Simulation summary

formula  space group  method  ER of the wire-grid polarizer (WGP) at 248 nm [dB]  wire-grid transmission for the passed polarisation at 248 nm [%]
Mn13Fe11O32  P-1  Meep, on r²SCAN+U with the gap of HSE06  18.2  53